Calculated properties

Q: What does r2SCAN-D4/SMD//B3LYP-D4 give for the aqueous oxidation of the Si-Si bond of SiH2(OH)-SiH2CH3 (a cluster model of carbon-doped silicon) by H2O2 (3 more waters included explicitly, 1 mol dm⁻³ etchant, oxidation proceeds stepwise) (remark: this method missed its lab check; the change with temperature is unreliable)?
A: The base-10 logarithm of the per-bond Eyring rate in s⁻¹ at 80 °C and an etchant concentration of 1 mol L⁻¹ is 1.2.

Task: estimate the ωB97M-V/C-PCM//B3LYP-D4 result for the Zr(OH)<sub>3</sub>-NHZr(OH)<sub>3</sub> + H<sub>3</sub>PO<sub>4</sub> reaction in water (Zr–N cleavage, cluster model of an oxidized Zr nitride surface) (microsolvated by 3 extra waters, 1 mol/L etchant, metal binds the entering ligand first) (remark: this method missed its lab check; the change with temperature is unreliable; rough, as its top isn't a saddle; the metal has fewer neighbors than in many solids, so may react far more easily than its film; the metal may hold too few waters; ωB97M-V's barriers on metals are below measured ones; forms with a further bridge, which can be much lower, were left out).
Answer: base-10 logarithm of the per-bond Eyring rate in s⁻¹ at 80 °C and an etchant concentration of 1 mol L⁻¹ 0.8 and base-10 logarithm of the per-bond Eyring rate in s⁻¹ at 160 °C and an etchant concentration of 1 mol L⁻¹ 3.0

Q: What does PBE0-D3(BJ)/SMD//B3LYP-D4 give for Si-C cleavage by OH⁻(aq) in Si(OH)<sub>3</sub>-CH<sub>2</sub>SiH<sub>3</sub> (cluster model for SiC or SiCO) (with 4 extra explicit water molecules and 1 M etchant, via an associative route) (remark: this method missed its lab check; the change with temperature is unreliable; B3LYP-D4 and ωB97M-V disagree, so the saddle may be misplaced)?
A: The base-10 logarithm of the per-bond Eyring rate in s⁻¹ at 80 °C and an etchant concentration of 1 mol L⁻¹ is -3.3.

Task: estimate the PBE0-D3(BJ)/SMD//B3LYP-D4 result for Si-Si bond scission by HF<sub>2</sub>⁻(aq) at the SiH<sub>2</sub>-SiH<sub>2</sub> unit of cyclo-SiH<sub>2</sub>(SiH<sub>2</sub>)<sub>3</sub> (a molecular model of a-Si) (with 3 extra explicit water molecules and 1 M etchant, via an associative route) (remark: this method missed its lab check; the change with temperature is unreliable).
Answer: base-10 logarithm of the per-bond Eyring rate in s⁻¹ at 80 °C and an etchant concentration of 1 mol L⁻¹ 2.5

Q: What does ωB97M-V/C-PCM//B3LYP-D4 give for the aqueous cleavage of the Si-N bond of Si(NH2)2F-NHSiH3 (a cluster model of silicon nitride) by H3PO4 (3 further explicit waters, etchant at 1 mol/L, associative path) (remark: this method missed its lab check; the change with temperature is unreliable; probably overstates the barrier, as another protonated group would leave first; ωB97M-V's Si-N barriers are far below those from measured etch rates)?
A: The base-10 logarithm of the per-bond Eyring rate in s⁻¹ at 80 °C and an etchant concentration of 1 mol L⁻¹ is 8.1 and the base-10 logarithm of the per-bond Eyring rate in s⁻¹ at 160 °C and an etchant concentration of 1 mol L⁻¹ is 7.9.

Q: What does PBE0-D3(BJ)/SMD//B3LYP-D4 give for the aqueous reaction of water with the SiCN model cluster Si(CH<sub>3</sub>)<sub>2</sub>(NH<sub>2</sub>)-NHSiH<sub>3</sub> that breaks the Si–N bond (3 additional explicit water molecules, pure water, direct pathway without an adduct) (remark: this method missed its lab check; the change with temperature is unreliable; a lower path may exist; ωB97M-V's Si-N barriers are far below those from measured etch rates)?
A: The log10(k<sub>Eyring</sub>/s⁻¹) per bond at 80 °C in pure water is -5.9 and the log10(k<sub>Eyring</sub>/s⁻¹) per bond at 160 °C in pure water is -4.0.

Task: estimate the r2SCAN-D4/SMD//B3LYP-D4 result for aqueous-phase Y–O bond scission by HF + H<sub>3</sub>O⁺ in the Y<sub>2</sub>O<sub>3</sub> model cluster YF<sub>2</sub>(H<sub>2</sub>O)-OY(OH)<sub>2</sub>(H<sub>2</sub>O) (via initial addition of the incoming ligand to the metal, 1 M etchant as a preformed complex, 3 added explicit waters) (remark: this method missed its lab check; the change with temperature is unreliable; the metal has fewer neighbors than in many solids, so may react far more easily than its film; the metal may hold too few waters; ωB97M-V's barriers on metals are below measured ones; forms with a further bridge, which can be much lower, were left out).
Answer: log10 of the Eyring rate constant per bond (s⁻¹) at 80 °C and 1 M preassociated etchant 7.5

Task: estimate the ωB97M-V/C-PCM//B3LYP-D4 result for Si–N bond cleavage in Si(CH<sub>3</sub>)<sub>3</sub>-NHSiH<sub>3</sub> (a cluster model of SiCN) by HF<sub>2</sub>⁻ in aqueous solution (with 3 extra explicit water molecules and 1 M etchant, via an associative route) (remark: this method missed its lab check; the change with temperature is unreliable; ωB97M-V's Si-N barriers are far below those from measured etch rates).
Answer: base-10 logarithm of the per-bond Eyring rate in s⁻¹ at 80 °C and an etchant concentration of 1 mol L⁻¹ -2.5